Co4TiZrSi4 (C2/m) was studied in GGA-PBEsol, where its mean distance from the Ti site to its 16 nearest neighbours equals 2.919 Å.